Simulation summary

Calculations on a substitutional Nb impurity at the Ta site (6-fold site) in MgTiTa2O8 (P2) (1 in 4) with DFT-PBEsol yield a lattice parameter a of 4.651 Å, a b-axis length of 5.632 Å, a lattice parameter c of 5.003 Å, an average of the 6 shortest interatomic distances from the doping site of 1.992 Å and a volume change per atom of -0.055 %.